- Mo₂CrAl₃Ge₃ (Fdd2), double counting: fixed, bands: pbesol, kelvin: 600: PBEsol+DMFT at 600 K with a fixed double counting, paramagnetic DMFT spectral gap in the paramagnetic state 0.0 eV, max. long-lived local moment mz (DMFT, PM phase) 1.86 Bohr magnetons, maximum root-mean-square z component of the instantaneous local moment in DMFT 2.64 Bohr magnetons